{"formula": "Co₃MnSc₂", "sg": "P3̄m1, No. 164", "xc": "r²SCAN", "formation energy from the elements [eV per atom]": -0.26}
{"formula": "Al₇Lu₃", "sg": "Cmmm, No. 65", "xc": "MACE-MPA-0 (machine-learned potential)", "formation energy from the elements [eV per atom]": -0.28}
{"formula": "HfZrAl", "sg": "P63/mmc", "xc": "LDA", "formation energy from the elements [eV per atom]": -0.32}
{"formula": "HfCd₃Se₂Br₆", "sg": "P2₁/c, No. 14", "xc": "MS1", "remark": "doubtful: it includes the strain energy of another functional's geometry", "formation energy from the elements [eV per atom]": -1.01}